Computed values

| compound | space group | functional | calculated band gap [eV] |
|---|---|---|---|
| RaCrAsO | P4/nmm | hybrid DFT (HSE06) | 0.0 |
| triclinic C16H8N2 | P-1 | hybrid DFT (HSE06) | 2.0 |
| SrCa(CO3)2 | Pmc21 | GW (G₀W₀@r2SCAN) | 8.3 |
| monoclinic Re2ThK2N6 | C2/m | hybrid DFT (HSE06) | 2.3 |
| WMoB | Fmmm | DFT (r2SCAN) | 0.0 |
| tetragonal PaCoON | P4/mmm | hybrid DFT (HSE06) | 0.0 |
| orthorhombic Ca5SiO12As2 | P2_12_12_1 | hybrid DFT (HSE06) | 5.6 |
| Tl2U2Se5 | Cmce | r2SCAN+rVV10 | 0.5 |